ωB97M-V//ωB97X-D3(BJ) run on gaseous MnCp(CO)(N2), name: carbonyl(cyclopentadienyl)(dinitrogen)manganese (remark: a ground state's spin is unsure) finished: ground-state spin multiplicity = 3
PBEsol on HSE06 geometries run on monoclinic HfO2 [P21/c], Tc on Hf's site, charge -2, spin 1/2, about C1 symmetry, nucleus: O with 3 Hf at 2.10 to 2.19 Å and 1 Tc at 2.33 Å, 2.33 Å from the atom with the most spin finished: isotropic ¹⁷O hyperfine coupling a = -9.74 MHz, axial ¹⁷O hyperfine coupling b (A∥ = a + 2b) = -1.84 MHz, quadrupole coupling eQVzz/h of ¹⁷O = -1.24 MHz, net spin on the atom (in its Voronoi cell) = 0.012 electrons
HSE06-D3(BJ) run on SiO2(101) (α-cristobalite, 4.9 single silanols/nm²), band of the Si-O stretch of OH bonded to Hf and Si (mixed with the bend of OH bonded to Si; motion of the slab's own bonds; 2 modes per cell) at the reacting site after the step O-HfCl3* + H2 → O-HfHCl2* + HCl (earlier: HfCl4 binds at O-H and loses Cl as HCl), 1.6 nm² per periodic cell (remark: the product may have lower forms) finished: mean length of the stretching bonds = 1.672 Å
optB88-vdW//rev-vdW-DF2 run on reaction Cu(hfac)(cod)* → Cu(CF3C(O)CC(CF3)O)(cod)* + H* on Al/Cu-terminated η2-CuAl(001) (axes b < c < a), cod: 1,5-cyclooctadiene, hfac: hexafluoroacetylacetonate (remark: this method puts whole depositions too far uphill; an adsorbed state has a lower form, perhaps behind a barrier) finished: reaction energy (each species adsorbed separately) = 0.78 eV
G0W0@ωB97X-D3(BJ)//ωB97X-D3(BJ) run on gaseous Si(NMe2)2(NEtMe), name: bis(dimethylamido)(ethylmethylamido)silicon (remark: not checked against measurements) finished: binding energy of occupied level 7 (counted from the highest, with levels of like energy grouped) = 12.1 eV, binding energy of occupied level 8 (counted from the highest, with levels of like energy grouped) = 12.4 eV, binding energy of occupied level 9 (counted from the highest, with levels of like energy grouped) = 12.9 eV, binding energy of occupied level 10 (counted from the highest, with levels of like energy grouped) = 13.2 eV, binding energy of occupied level 11 (counted from the highest, with levels of like energy grouped) = 13.4 eV, binding energy of occupied level 12 (counted from the highest, with levels of like energy grouped) = 13.8 eV
HSE06 on r2SCAN geometries run on InGaZnO4:Ge (R3m, 11.1% substitution on the Zn site, [Ge] = 1.4×10²¹ cm⁻³), periodically doped crystal, Ga and Zn segregated by layer, neutral dopants in a Cs configuration, cell held at the pristine r2SCAN size and shape, no spin-orbit interaction (remark: not checked against measurements) finished: shift of the valence band edge on doping (aligned at the host's cores) = -0.156 eV, spectral weight kept by the valence band edge = 64 %, share of the valence band edge on Ge = 0.1 %, shift of the conduction band edge on doping (aligned at the host's cores) = -0.412 eV, spectral weight kept by the conduction band edge = 97 %, share of the conduction band edge on Ge = 2.4 %
r2SCAN ΔSCF on r2SCAN+rVV10 geometries run on adsorbate-free Ni (111) facet, surface Ni atom (bonded to 9 Ni, and to C and Co of the adsorbate; 0.1 Å above the adsorbate-free surface's top heavy atom) beside the adsorbed product of the step CoCp(CO)2 → Co(C5H5)(CO)* + CO*, adsorbed at an areal density of 1.20/nm² (remark: its lab check passed, but had no case like this; the product may have lower forms; about the mean of a spin-split line) finished: core-level Ni 2p3/2 binding-energy shift (relative to the substrate's own line) = 0.06 eV, initial-state part of the Ni 2p3/2 shift (relative to the substrate's own line) = -0.29 eV, final-state (screening) part of the Ni 2p3/2 shift (relative to the substrate's own line) = 0.35 eV
DFT-HSE06 run on hexagonal La2O3 [P-3m1], pair made of La-site Zr and an O monovacancy, charge 0, spin 1/2, on the O site with 4 La at a mean 2.39 Å, about Cs symmetry, nucleus: La with 7 O at 2.36 to 2.69 Å, 5.85 Å from the atom with the most spin (remark: hardly checked against measurements for such a metal; this charge is never the stable one; the orbital term is left out, and may be large; the isotropic part lacks core polarization) finished: isotropic ¹³⁹La hyperfine coupling a = 8.41 MHz, axial ¹³⁹La hyperfine coupling b (A∥ = a + 2b) = 1.22 MHz
DFT-PBEsol run on bare (0001)-oriented Ru, band of the symmetric C-H stretch of CH3 bonded to three Ru (one mode per cell) at the reacting site after the step NMe2* → NMe* + CH3* (earlier: NMe2 is adsorbed alone), 1.0 nm² per periodic cell (remark: the product may have lower forms) finished: mean length of the stretching bonds = 1.134 Å
ωB97M-V/C-PCM//B3LYP-D4 run on aqueous cleavage of the Si-Si bond of Si(OSiH3)(SiH3)(OH)-SiH3 (a cluster model of silicon with oxygen) by F⁻, 3 additional explicit H₂O, etchant at 1 mol L⁻¹, associative reaction path (remark: this method missed its lab check) finished: Gibbs energy barrier at 25 °C (largest rise from the reactants or any minimum reached first) = 32.8 kJ/mol, log10 of the Eyring rate per bond in s⁻¹ (25 °C, 1 mol/L of etchant) = 7.1
rev-vdW-DF2 run on amorphous InGaZnO4 slab bearing 6.9 OH per square nanometer of surface, band of the bend of OH bonded to Ga (the lower in wavenumber of 2 such; one mode per cell) at the reacting site before the step O-H* + TiCl4 → O-TiCl3* + HCl, 1.2 nm² per periodic cell (remark: not checked against measurements; one small patch, and a learned potential made the glass) finished: infrared intensity (per cell, field normal to the surface) = 6.9 km/mol
rev-vdW-DF2 run on atomically adsorbed chlorine on F-covered Mo3Si(110) (Si-terminated, initial F coverage 17.7 per nm²), slab cell with a surface area of 1.35 nm² (remark: the surface itself rearranges; the layer rearranges into a higher form than its reference, and a lower one may exist) finished: shortest bond from adsorbate Cl to surface Si = 2.31 Å, shortest bond from adsorbate Cl to surface Mo = 2.57 Å